[r2SCAN-D4//ωB97X-D3(BJ)] the gas-phase oxidative addition RhH(CO)3 + SiH2Cl2 → RhH(SiH2Cl)Cl(CO)3 (remark: the same calculation in ωB97M-V missed its lab check on transition metals' reaction enthalpies): enthalpy of reaction at 298 K = 2.8 kJ/mol